[PET-OMat-S (machine-learned potential)] AgCuZn2 in I-4m2: C44 = 40.24 GPa, Voigt-Reuss-Hill Poisson ratio ν_VRH = 0.392
[HSE06] tetragonal Mg₂Zr₂Zn in I4/mmm, #139: density of states within about 0.2 eV of the Fermi energy = 0.555 states/eV per atom